Computed values

transition-state theory on HSE06-D3(BJ)//r2SCAN+rVV10 run on amorphous HfO2 with 6.7 OH per nm², reaction HfI4 → HfI4* (between the inhibitors) at a full inhibitor layer of (dimethylamino)trimethylsilane (bound by SiMe3(NMe2) + H* → SiC3H9* + C2H7N; 2.5 per nm²), less one molecule per cell,, 1.19 nm² cell, gas at 10 Pa (remark: not checked against measurements; a higher saddle may lie on the way; a lower path may exist; from a constrained structure, not a true saddle; one patch of a glass that a learned potential made; the top may be a constrained point on the way into the layer; with estimated vibrations) finished: log10 of the site-normalized net reaction rate in s⁻¹ at 150 °C, with competing channels neglected = 0.3, log10 of the site-normalized net reaction rate in s⁻¹ at 250 °C, with competing channels neglected = 2.7